DFT results

Mo2Re2H3 (Pbam) by DFT-PBEsol => density 14.51 g/cm^3, ΔE vs. competing phases 10 meV/atom, D(E_F) 0.33 per eV per atom